Simulation summary

At the DFT (PBEsol) level, Ba2PdTe (R-3m) shows a Hill shear modulus of 15.76 GPa, a Young's modulus (Voigt–Reuss–Hill average) of 40.49 GPa, an elastic stiffness constant C11 of 50.70 GPa, an elastic stiffness constant C12 of 18.38 GPa and an elastic stiffness constant C13 of 24.50 GPa.
At the MACE-MPA-0 (machine-learned potential) level, Mo3Ru2Cu3 (R32) shows a Hill shear modulus of 59.17 GPa, a Young's modulus (Voigt–Reuss–Hill average) of 164.1 GPa, an elastic stiffness constant C11 of 320.8 GPa, an elastic stiffness constant C12 of 204.2 GPa, an elastic stiffness constant C13 of 212.2 GPa and an elastic stiffness constant C33 of 270.6 GPa.